tetragonal (P42/nmc) Hf0.5Zr0.5O2 with Ag on 6.25% of the cation sites and compensating vacancies on 4.69% of the O sites, stress-free, one quasi-random Hf15Zr15Ag2O61 cell by LDA (remark: not checked against measurements; the tetragonal cell is distorted, and is tetragonal only on average) -> shortest edge of the pseudocubic cell 5.051 Å, middle edge of the pseudocubic cell 5.051 Å, longest edge of the pseudocubic cell 5.095 Å
ZrO2 + 12.5 at.% Al + 6.25 at.% W (cation basis), orthorhombic Pbca, antipolar, relaxed lattice parameters and positions (zero stress), one Zr26Al4W2O64 SQS, no configurational averaging by LDA (remark: not checked against measurements) -> shortest edge of the pseudocubic cell 4.928 Å, middle edge of the pseudocubic cell 4.989 Å, longest edge of the pseudocubic cell 5.151 Å
Sn-substituted ZrO2 (monoclinic, P21/c) with a Sn cation fraction of 6.25%, -2% biaxial strain relative to the polar phase's (111) plane, lowest-energy orientation for this phase, one Zr30Sn2O64 SQS cell by r2SCAN+rVV10 (remark: not checked against measurements; the monoclinic phase is strongly distorted) -> shortest edge of the pseudocubic cell 5.061 Å, middle edge of the pseudocubic cell 5.166 Å, longest edge of the pseudocubic cell 5.363 Å
ZrO2 + 6.25 at.% Mg + 6.25 at.% W (cation basis), orthorhombic Pbca, antipolar, relaxed lattice parameters and positions (zero stress), one Zr28Mg2W2O64 SQS, no configurational averaging by LDA (remark: not checked against measurements) -> shortest edge of the pseudocubic cell 4.965 Å, middle edge of the pseudocubic cell 5.016 Å, longest edge of the pseudocubic cell 5.188 Å
ZrO2 + 6.25 at.% La + 6.25 at.% Nb (cation basis), orthorhombic Pbca, antipolar, 0% biaxial strain relative to the polar phase's (001) plane, lowest-energy orientation for this phase, one Zr28La2Nb2O64 SQS cell by PBEsol (remark: not checked against measurements) -> shortest edge of the pseudocubic cell 5.057 Å, middle edge of the pseudocubic cell 5.086 Å, longest edge of the pseudocubic cell 5.278 Å
polar orthorhombic (Pca21) HfO2 with Gd on 6.25% of the cation sites and compensating vacancies on 1.56% of the O sites, clamped to the polar phase's (001) plane at -2% biaxial strain, in its own lowest orientation, one quasi-random Hf30Gd2O63 cell by LDA (remark: not checked against measurements) -> shortest edge of the pseudocubic cell 4.896 Å, middle edge of the pseudocubic cell 5.095 Å, longest edge of the pseudocubic cell 5.221 Å
Ga-doped antipolar orthorhombic Pbca ZrO2 with 6.25% Ga on the cation sites and 1.56% charge-compensating O vacancies on the O sites, 0% biaxial strain relative to the polar phase's (111) plane, lowest-energy orientation for this phase, one Zr30Ga2O63 SQS cell by LDA (remark: not checked against measurements) -> shortest edge of the pseudocubic cell 4.975 Å, middle edge of the pseudocubic cell 5.034 Å, longest edge of the pseudocubic cell 5.190 Å
tetragonal (P42/nmc) Hf0.5Zr0.5O2 with Al on 3.12% of the cation sites and H on 1.56% of the anion sites, stress-free, one quasi-random Zr16Hf15AlO63H cell by LDA (remark: not checked against measurements) -> shortest edge of the pseudocubic cell 5.008 Å, middle edge of the pseudocubic cell 5.010 Å, longest edge of the pseudocubic cell 5.090 Å
Hf0.5Zr0.5O2 + 6.25 at.% La + 3.12 at.% W (cation basis), orthorhombic Pbca, antipolar, relaxed lattice parameters and positions (zero stress), one Zr15Hf14La2WO64 SQS, no configurational averaging by LDA (remark: not checked against measurements) -> shortest edge of the pseudocubic cell 5.008 Å, middle edge of the pseudocubic cell 5.053 Å, longest edge of the pseudocubic cell 5.214 Å
monoclinic (P21/c) ZrO2 with Mg on 6.25% of the cation sites and Ta on 12.5% of the cation sites, stress-free, one quasi-random Zr26Ta4Mg2O64 cell by PBEsol (remark: not checked against measurements) -> shortest edge of the pseudocubic cell 5.098 Å, middle edge of the pseudocubic cell 5.181 Å, longest edge of the pseudocubic cell 5.272 Å
non-polar orthorhombic (Pbcn) HfO2 with La on 6.25% of the cation sites and compensating vacancies on 1.56% of the O sites, clamped to the polar phase's (001) plane at -3% biaxial strain, in its own lowest orientation, one quasi-random Hf30La2O63 cell by r2SCAN (remark: not checked against measurements) -> shortest edge of the pseudocubic cell 4.905 Å, middle edge of the pseudocubic cell 5.123 Å, longest edge of the pseudocubic cell 5.815 Å
Sr/W co-doped tetragonal HfO2 (P42/nmc) with 3.12% Sr and 3.12% W on the cation sites, relaxed lattice parameters and positions (zero stress), one Hf30SrWO64 SQS, no configurational averaging by PBEsol (remark: not checked against measurements; the tetragonal cell is distorted, and is tetragonal only on average) -> shortest edge of the pseudocubic cell 5.069 Å, middle edge of the pseudocubic cell 5.080 Å, longest edge of the pseudocubic cell 5.184 Å
ZrO2 + 6.25 at.% Al + 6.25 at.% Ta (cation basis), orthorhombic Pbca, antipolar, +2% biaxial strain relative to the polar phase's (001) plane, lowest-energy orientation for this phase, one Zr28Al2Ta2O64 SQS cell by PBEsol (remark: not checked against measurements) -> shortest edge of the pseudocubic cell 4.902 Å, middle edge of the pseudocubic cell 5.112 Å, longest edge of the pseudocubic cell 5.362 Å
Sc/P co-doped tetragonal Hf0.5Zr0.5O2 (P42/nmc) with 6.25% Sc and 6.25% P on the cation sites, relaxed lattice parameters and positions (zero stress), one Hf14Zr14Sc2P2O64 SQS, no configurational averaging by PBEsol (remark: not checked against measurements; the tetragonal cell is distorted, and is tetragonal only on average) -> shortest edge of the pseudocubic cell 5.058 Å, middle edge of the pseudocubic cell 5.084 Å, longest edge of the pseudocubic cell 5.167 Å
polar orthorhombic (Pca21) Hf0.5Zr0.5O2 with Zn on 3.12% of the cation sites and compensating vacancies on 1.56% of the O sites, clamped to the polar phase's (111) plane at -2% biaxial strain, in its own lowest orientation, one quasi-random Zr16Hf15ZnO63 cell by r2SCAN (remark: not checked against measurements) -> shortest edge of the pseudocubic cell 5.021 Å, middle edge of the pseudocubic cell 5.058 Å, longest edge of the pseudocubic cell 5.217 Å
Sr-doped antipolar orthorhombic Pbca Hf0.5Zr0.5O2 with 3.12% Sr on the cation sites and 1.56% charge-compensating O vacancies on the O sites, +2% biaxial strain relative to the polar phase's (001) plane, lowest-energy orientation for this phase, one Zr16Hf15SrO63 SQS cell by r2SCAN+rVV10 (remark: not checked against measurements) -> shortest edge of the pseudocubic cell 4.951 Å, middle edge of the pseudocubic cell 5.147 Å, longest edge of the pseudocubic cell 5.367 Å